Simulation summary

the reaction Si2H6* → SiH3SiH2* + H* on Co/Si-terminated CoSi(100) precovered with 0.6 iPr-dad per nm², 1.56 nm² cell, iPr-dad: 1,4-diisopropyl-1,4-diazabutadiene; rev-vdW-DF2 (remark: this method missed its lab check on clean surfaces' barriers; it may split as it lands); barrier height from the adsorbed reactant to the transition state: 0.29 eV
alpha-GaN, complex of a Ca atom occupying a Ga lattice site and an Al atom occupying a Ga lattice site, charge +1, spin 1, about C1 symmetry, nucleus: Ca with 4 N at 2.19 to 2.27 Å, part of the defect, 2.27 Å from the atom with the most spin; PBEsol on HSE06 geometries (remark: the sign means little, as η is near 1); ⁴³Ca nuclear quadrupole coupling constant: -2.14 MHz
TiSi (space group Pnma), Mn migration by the interstitial mechanism, axes b < c < a; optB86b-vdW on r2SCAN geometries; magnetic moment of Mn at the transition state: 0 μ_B
interstitial H in amorphous Sn-Zn oxide (Sn:Zn = 1:1); HISS (remark: a learned potential made the glass; not checked against measurements; leaves out levels buried in the valence band; some of its traps are shallow in r2SCAN, and may ionise in a larger cell); standard deviation of the filled Kohn-Sham defect-level position over sites, q = -1, as OH beside two trapped electrons: 0.53 eV
monoclinic ZrO₂ (space group P2₁/c), Ag atom occupying a Zr lattice site, charge 0, spin 1/2, about C1 symmetry, nucleus: Zr with 7 O at 2.06 to 2.25 Å, 4.76 Å from the atom with the most spin; PBEsol on HSE06 geometries (remark: a lower, rearranged state exists; the isotropic part is numerically unsure by about 3 MHz; the isotropic part lacks core polarization); ⁹¹Zr isotropic hyperfine coupling constant: -4.42 MHz
gaseous Ru(Me-amd)(CO), name: carbonyl(N,N'-dimethylacetamidinato)ruthenium; binary-encounter-Bethe (BEB) theory on G0W0 levels//ωB97X-D3(BJ) (remark: not checked against measurements); electron-impact TICS at 50 eV: 25.5 Å²; electron-impact TICS at 70 eV: 26.9 Å²; electron-impact TICS at 100 eV: 26.3 Å²; electron-impact TICS at 200 eV: 21.1 Å²; electron-impact TICS at 500 eV: 12.5 Å²; electron-impact TICS at 1000 eV: 7.63 Å²
MoSi2 (space group I4/mmm), Pd on Si's site, rich limits set by the pure elements or spontaneous vacancies, ignoring other compounds; optB86b-vdW on r2SCAN geometries (remark: not checked against measurements; may not be converged with the cell's size); defect formation energy of dissolved Pd, Mo-rich chemical potentials, bulk Pd reference: 1.31 eV; defect formation energy of dissolved Pd, Si-rich chemical potentials, bulk Pd reference: 2.00 eV
OH-terminated a-Ta₂O₅ with 4.7 HCl/nm² adsorbed (rearranged structure), surface area of 1.27 nm² per cell; r2SCAN+rVV10 (remark: a rebuilt layer, which a real surface needn't reach; from a provisional projection; one patch of a glass that a learned potential made; the starting surface has a lower form); H-O ICOHP (avg.), added H attached to 1 O: -8.91 eV; ⟨ICOBI⟩(H–O), added H, CN_O = 1: 0.71